Calculated properties

DFT-LDA predicts that Al3PSb2 (space group I-4m2) has a V/N of 25 Å³ per atom.